Ta3Nb3MoW2Mn3 in Imm2
functional: PBEsol
K$_{0}$: 244 GPa

TlAgS in P-6m2
functional: PBEsol
K$_{0}$: 49 GPa

rhombohedral CrCu$_{3}$Te$_{3}$Se in R3m, no. 160
functional: MACE-MPA-0 (machine-learned potential)
K$_{0}$: 24 GPa

tetragonal Ni$_{4}$AuAl$_{3}$ in P4/mmm, no. 123
functional: PBEsol
K$_{0}$: 179 GPa

NbPd6Sb in P4/mmm
functional: PBEsol
K$_{0}$: 195 GPa

monoclinic NbAl in P2$_{1}$/m, no. 11
functional: PBEsol
K$_{0}$: 152 GPa

orthorhombic ScBr$_{2}$I in Cmcm, no. 63
functional: r2SCAN
K$_{0}$: 11 GPa

In3Ga3AlP7 in R3m
functional: PBEsol
K$_{0}$: 75 GPa

monoclinic Na$_{3}$Ag$_{2}$AuF$_{6}$ in C2/m, no. 12
functional: r2SCAN
K$_{0}$: 45 GPa

tetragonal Y$_{6}$AlSn in P4/mmm, no. 123
functional: PET-OMAD-S (machine-learned potential)
K$_{0}$: 50 GPa

rhombohedral HfSn$_{2}$S$_{6}$ in R$\bar{3}$, no. 148
functional: HSE06+D3(BJ)
K$_{0}$: 42 GPa

tetragonal Cd$_{5}$S$_{3}$Te$_{2}$ in I$\bar{4}$m2, no. 119
functional: Stillinger-Weber (force field)
K$_{0}$: 51 GPa

tetragonal Hf$_{3}$Ir$_{2}$Cu in P4/mmm, no. 123
functional: HSE06
K$_{0}$: 182 GPa

rhombohedral ruthenium monosilicide in R$\bar{3}$m, no. 166
functional: PBEsol
K$_{0}$: 277 GPa

MgRhSi in P-62m
functional: PBEsol
K$_{0}$: 139 GPa

tetragonal SrAuZn$_{2}$Sn in I4mm, no. 107
functional: PET-MAD-S 1.6 (machine-learned potential)
K$_{0}$: 61 GPa

tetragonal KRbH$_{2}$I$_{4}$ in I422, no. 97
functional: LDA
K$_{0}$: 15 GPa

Na3AuC4N4 in R3c
functional: HSE06
K$_{0}$: 20 GPa

hexagonal Mg$_{3}$RhAl$_{3}$Si$_{2}$ in P$\bar{6}$2m, no. 189
functional: PET-OMat-S (machine-learned potential)
K$_{0}$: 83 GPa

trigonal silver aluminium sulfide in P3m1, no. 156
functional: PBEsol
K$_{0}$: 88 GPa

tetragonal AgCu$_{2}$Br$_{4}$ in I$\bar{4}$, no. 82
functional: GFN1-xTB (tight binding)
K$_{0}$: 13 GPa

Hf2CoZnGe2 in P3m1
functional: PBEsol
K$_{0}$: 147 GPa

Fe2Cu3 in I4/mmm
functional: MACE-MPA-0 (machine-learned potential)
K$_{0}$: 141 GPa

Ta3W6NbNi2 in Immm
functional: PBEsol
K$_{0}$: 260 GPa

trigonal Ga$_{3}$B$_{3}$As$_{4}$Sb$_{2}$ in P3m1, no. 156
functional: PET-OMat-S (machine-learned potential)
K$_{0}$: 73 GPa

Cu3AsSe4 in P-43m
functional: HSEsol
K$_{0}$: 74 GPa

hexagonal Mg$_{2}$PdAl in P6$_{3}$/mmc, no. 194
functional: PET-OMat-S (machine-learned potential)
K$_{0}$: 76 GPa

tetragonal Sc$_{2}$AgAl in P4/mmm, no. 123
functional: PBEsol
K$_{0}$: 86 GPa

trigonal Sr$_{2}$CdO$_{3}$ in P$\bar{3}$m1, no. 164
functional: r2SCAN
K$_{0}$: 108 GPa

trigonal Ca$_{2}$MgSe$_{3}$ in P$\bar{3}$m1, no. 164
functional: PBEsol
K$_{0}$: 56 GPa

orthorhombic VWMoSi$_{6}$ in Fmm2, no. 42
functional: PET-MAD-S 1.6 (machine-learned potential)
K$_{0}$: 192 GPa

orthorhombic Li$_{2}$MgCl$_{4}$ in Cmmm, no. 65
functional: PBEsol
K$_{0}$: 26 GPa